First-principles data

r2SCAN run on CaMg3Ti4O12 in Pm, No. 6 (remark: doubtful: the cell and its end members may not have kept one structure) finished: ΔE_mix vs. Pnma CaTiO3 and Pnma MgTiO3 = 18.89 meV per atom